DFT results

At the vdW-DF level, tetragonal ordered LiI0.5Br0.5 (space group P4/mmm) (remark: doubtful: it includes the strain energy of another functional's geometry) shows a mixing enthalpy with respect to Fm-3m LiBr and Fm-3m LiI of 23.35 meV atom⁻¹.
At the LDA level, cubic ordered LiI0.75Br0.25 (space group Pm-3m) (remark: doubtful: the cell and its end members may not have kept one structure) shows a mixing enthalpy with respect to Fm-3m LiBr and Fm-3m LiI of 19.84 meV atom⁻¹.